Zr$_3$S$_5$Se in P3m1, trigonal was studied in rev-vdW-DF2, where its formation energy per atom equals -1.47 eV/atom.
Within r2SCAN, MgAgInSe2S in P1 (P1 order with 56% unlike pairs) is found to have a formation energy per atom of -0.86 eV/atom.
Within vdW-DF-cx, Sr$_2$FeTaO$_6$ in P4/mmm, tetragonal (+2% equibiaxial strain in (001)) is found to have a magnetic moment per atom of 0.36 Bohr magnetons per atom.
Within GFN1-xTB (tight binding), Mo$_3$S$_4$Se$_2$ in Cm, monoclinic (remark: doubtful: it relaxed to a cell whose proportions differ from the given one's by over 8%; without LO-TO splitting) is found to have a highest-frequency Γ mode without LO–TO splitting of 380 cm^-1.